1. LiClO4 [Cmcm]: r2SCAN, of the electrons alone refractive index (RI) 1.534, birefringence 0.012
2. LiAlS2 [Pna21]: r2SCANh formation energy -1.5 eV/atom